Simulation summary

With RPBE//rev-vdW-DF2, we obtain for the reaction CH3F* → CH3* + F* on Si-terminated C49-TiSi2(021) (axes a < c < b) an ETS − EIS, with the adsorbed reactant as initial state of 1.01 eV and a transition-state energy referenced to the vapour-phase reactant of 1.05 eV.
Calculations on the reaction CN* → C* + N* on Mo/Si-terminated tetragonal MoSi2(110) with optB88-vdW//rev-vdW-DF2 (remark: the same calculation in rev-vdW-DF2 missed its lab check) yield an ETS − EIS, with the adsorbed reactant as initial state of 1.35 eV.